Formula; Space group; Theory; Remark; Net magnetic moment [μB/atom]
T′-La2CuO4; I4/mmm, tetragonal; r²SCAN; the magnetic order is undecided; 0.02
Pd3ScO4; Pm-3n, cubic; r²SCAN; -; 0.00
Rb2CdSiS4; I-42m; HSEsol; -; 0.00
Cs2LaBiSe4; R-3m, rhombohedral; HSE06+D3; -; 0.00
Hf2TeO6; P2_1, monoclinic; r²SCAN; -; 0.00
Bi2O2S; Pnnm, orthorhombic; r2SCAN+rVV10; -; 0.00
La2Pt2Bi; P4/mbm, tetragonal; r²SCAN; -; 0.00
KMoF4; P4/mbm, tetragonal; GGA-PBE; -; 0.00
hexagonal SrNiO3; -; r2SCAN+U; -; 0.00
orthorhombic GdMnO3; -; r2SCAN+U; -; 0.60
K2NiF4-type Sr2FeO4; -; r2SCAN+rVV10; the magnetic order is undecided; 0.54
LuUF8; P-4, tetragonal; r2SCAN+U; the magnetic order is undecided; 0.10
perovskite GdGaO3; -; r²SCAN; -; 0.00
Li4CuCl5; P3m1, trigonal; r²SCAN; -; 0.00
CsPaSe3; Pm-3m, cubic; r2SCAN+rVV10; -; 0.00
G-phase Mn6Ni16Si7; -; r2SCAN+rVV10; the magnetic order is undecided; 0.89